[r2SCAN meta-GGA] rhombohedral yttrium zirconium oxide Y3ZrO6 in R-3, no. 148: formation energy per atom = -3.68 eV atom⁻¹
[HSE06 hybrid DFT] YF3 in Pnma, Mg migration by the interstitial mechanism, orthorhombic, charge +2: energy barrier for migration along [0 1 0] = 1.79 eV
[r2SCAN meta-GGA] inverse spinel CuGa2O4 in Imma, no. 74, (101) face, outermost layer half a layer of Cu, subsurface Ga: outward relaxation of surface Cu atoms relative to the slab center = -0.39 angstrom
[HSE06 hybrid DFT] Si2N2O, interstitial iron (Fe_i) diffusion, orthorhombic, q=0, unpaired electrons: 2 (remark: this method missed its lab check): migration energy barrier in the [0 0 1] direction = 0.54 eV
[r2SCAN meta-GGA] monoclinic gallium aluminum phosphide GaAl2P3 in Cc, no. 9, neutral vacant phosphorus site, Wyckoff position 4a at (0.37, 0.42, 0.13), P-rich limit: formation energy = 4.33 eV
[r2SCAN meta-GGA] monoclinic strontium indium tantalum oxide Sr2InTaO6 in C2/m, no. 12, (11-1) face, outermost layer O, subsurface InTaO2, from the bulk band edges: E_vac − E_CBM = 1.53 eV
[r2SCAN meta-GGA] tetragonal FePdTeO6 in P4_2nm, no. 102, (100) face, outermost layer O, subsurface 2 O, from the bulk band edges: ionisation energy = 7.05 eV
[r2SCAN meta-GGA] tetragonal barium indium oxide Ba11In6O3 in I4/mcm, no. 140, (110) face, outermost layer half a layer of Ba, subsurface Ba6O4: vacuum work function = 2.26 eV